Within r²SCAN+rVV10, HfTiMo2Si4 [Pmm2] (at 4.5 GPa) is found to have a near-Fermi-level density of states (DOS, window half-width ≈ 0.2 eV) of 0.405 states/eV per atom.
Within rVV10, CoSi$_{4}$O$_{10}$ [P4/ncc] is found to have an atomic volume of 13.2 Å³ per atom.
Within r2SCAN meta-GGA, Nb4Al2BC [P312] is found to have an atomic volume of 14.9 Å³ per atom.
Within TM, Na$_{2}$FeRuS$_{6}$ [R$\bar{3}$] is found to have a magnetization M of 0.25 μB/atom.